Q: What does DFT (PBEsol) give for Ti2NbWCo8 (Pmm2) (+2% biaxial strain in the (010) plane)?
A: The distance from tungsten to the furthest atom in its first coordination sphere is 2.891 Å and the out-of-plane strain normal to (010) is -1.435 %.

Q: What does GLLB-SC give for BeF2 (P6222) (remark: doubtful)?
A: The harmonic mean of the directional hole effective masses is 3.807 m_0.

Task: estimate the DFT-LDA result for famatinite Cu3SbS4 (-0.75% biaxial strain in the (001) plane).
Answer: E_strain 0.542 meV per atom and mean in-plane stress σ_∥ (positive = tensile) -0.663 GPa

Q: What does r2SCAN meta-GGA give for Hf2CTa (Imm2, No. 44)?
A: The enthalpy of formation is -0.16 eV atom⁻¹.

Q: What does GW (G₀W₀@PBE) give for TiPtSi (F-43m)?
A: The computed band gap is 1.32 eV.

Task: estimate the DFT (PBEsol) result for Mn2SnS4 (Cmmm, No. 65) (-2.4% biaxial strain in the (001) plane).
Answer: largest local magnetic moment (spin contribution) 4.001 μ_B, E_strain 8.160 meV per atom and mean in-plane stress σ_∥ (positive = tensile) -2.827 GPa

Task: estimate the PET-OMAD-S (machine-learned potential) result for In2AsP (P-4m2, No. 115) (-1% uniaxial strain along [001]).
Answer: lowest Γ-point phonon frequency excluding acoustic modes (imaginary reported as negative) 57.79 cm^-1

Task: estimate the DFT-LDA result for a 2D sheet of GeS (remark: without LO-TO splitting).
Answer: highest optical phonon frequency at Γ 330 cm^-1

Q: What does revPBE give for a 2D sheet of SnSe2 (+2.4% biaxial strain in its plane) (remark: without LO-TO splitting)?
A: The highest optical phonon frequency at Γ is 234 cm^-1.

Task: estimate the DFT-LDA result for Ru2CoPtSi8 (P2/m, No. 10).
Answer: D(E) averaged from about 0.4 eV below to about 0.4 eV above E_F 0.409 states/eV per atom

Task: estimate the DFT (PBE) result for NbTaV2O8 (Pmmm, No. 47).
Answer: net spin moment 0.29 Bohr magnetons per atom

Task: estimate the HSE06 hybrid DFT result for ScAlN2 (P3m1, No. 156) (on the lattice of GaAlN2).
Answer: computed E_g^dir 4.347 eV